Computed values

Q: What does r²SCAN+rVV10 give for orthorhombic VC10N2H8F3 (I222)?
A: The electron effective mass along a is 4.8 m_e and the effective electron mass in the c direction is 32 m_e.

Q: What does r²SCAN give for orthorhombic RbHfF5 (Cmce)?
A: The effective electron mass in the c direction is 1.7 m_e and the conduction-band effective mass along b is 1.8 m_e.

Task: estimate the r²SCAN result for Fr3PtO4 (I4/mmm).
Answer: effective mass of conduction electrons within the a–b plane 3.1 m_e and effective electron mass in the c direction 21 m_e

Q: What does r²SCAN+U give for triclinic FrCuFeF6 (P1)?
A: The m_e* at 9° from [110] is 38 m_e and the m_e* at 10° from [1−10] is 41 m_e.

Task: estimate the r²SCAN+rVV10 result for monoclinic C7H7MgNO6 (C2/c).
Answer: effective mass m_n* for electrons 5° away from the c axis 2.6 m_e, m_n* at 5° to the bc-plane normal 4.3 m_e and conduction-band effective mass along b 4.8 m_e

Task: estimate the r²SCAN+U result for orthorhombic CuMg14CoO16 (Pmmm).
Answer: electron effective mass along a 1.5 m_e and conduction-band effective mass along b 24 m_e

Task: estimate the r²SCAN+rVV10 result for orthorhombic EuLuAgTe3 (Cmcm).
Answer: electron effective mass along a 0.33 m_e, effective electron mass in the c direction 1.1 m_e and conduction-band effective mass along b 1.6 m_e

Task: estimate the r²SCAN+U+rVV10 result for tetragonal Tl2ZnMnBr6 (I4).
Answer: effective mass of conduction electrons within the a–b plane 0.45 m_e and effective electron mass in the c direction 0.49 m_e

Task: estimate the r²SCAN result for Ca5Au2N4 (P4/ncc).
Answer: effective mass of conduction electrons within the a–b plane 0.72 m_e and effective electron mass in the c direction 3.4 m_e

Task: estimate the r²SCAN result for monoclinic Bi2MgO4 (C2/m).
Answer: m_n* at 6° to the bc-plane normal 0.33 m_e, conduction-band effective mass along b 0.40 m_e and effective mass m_n* for electrons 6° away from the c axis 1.3 m_e

Q: What does r²SCAN+rVV10 give for Ba2TeS (P63/mmc)?
A: The effective mass of conduction electrons within the a–b plane is 0.49 m_e and the effective electron mass in the c direction is 0.62 m_e.

Task: estimate the r²SCAN+rVV10 result for C26H14Cl2N2O4 (P-1).
Answer: electron mass 19° off the ab-plane normal 0.62 m_e and m_e* at 15° from [11−1] 5.4 m_e

Task: estimate the r²SCAN result for monoclinic Tl2Pb2O3 (C2/c).
Answer: electron effective mass perpendicular to the ab plane 0.25 m_e, conduction-band effective mass along b 0.49 m_e and electron effective mass along a 1.5 m_e

Q: What does r²SCAN+rVV10 give for rhombohedral PbPaBr6 (R-3)?
A: The effective mass of conduction electrons within the a–b plane is 3.5 m_e and the effective electron mass in the c direction is 2.8 m_e.

Q: What does r²SCAN give for monoclinic Sr2BiSbO6 (C2/m)?
A: The electron mass 6° off the ab-plane normal is 0.42 m_e, the conduction-band effective mass along b is 0.44 m_e and the m_e* (6° from [100]) is 0.48 m_e.

Task: estimate the r²SCAN+U result for orthorhombic FeGeF4 (Pmn21).
Answer: conduction-band effective mass along b 1.1 m_e, electron effective mass along a 1.3 m_e and effective electron mass in the c direction 1.4 m_e